Computed values

We ran r2SCAN-D4//ωB97X-D3(BJ) on the gas-phase dissociative ionization e⁻ + LaMe → La + CH3⁺ + 2 e⁻ (remark: not checked against measurements; an atom's spin-orbit lowering may be too small) and found that its thermochemical threshold energy at 0 K is 12.62 eV.